{"compound": "ordered ZnSe0.25S0.75", "space_group": "P-43m, #215", "system": "Bi atom occupying a Se lattice site, an ordered alloy", "method": "DD-RSH-CAM", "remark": "this method missed its lab check on levels", "emission width at 300 K (hole capture at charge -1) [eV]": 0.39}
{"compound": "zircon-type ZrSiO4", "system": "Re atom occupying a Si lattice site", "method": "HSE06 hybrid DFT", "emission width at 300 K (hole capture at charge 0) [eV]": 0.76}
{"compound": "ordered Mg0.5Zn0.5O", "space_group": "Pmc21, #26", "system": "Ca atom occupying a Mg lattice site, an ordered alloy", "method": "DD-RSH-CAM", "emission width at 300 K (electron capture at charge +1) [eV]": 0.67}
{"compound": "ordered GeSe0.25S0.75", "space_group": "P-1, #2", "system": "Rh atom occupying a Ge lattice site, an ordered alloy, on the 2i site with 2 S + 1 Se neighbours at a mean 2.48 Å", "method": "DD-RSH-CAM", "remark": "a lower state may be missing", "emission width at 300 K (hole capture at charge -1) [eV]": 0.33}